[r²SCAN] LiLa2O2 in I4/mmm: density = 4.41 g/cm³, cohesive energy = 5.46 eV/atom, states at Fermi level = 0.365 per eV per atom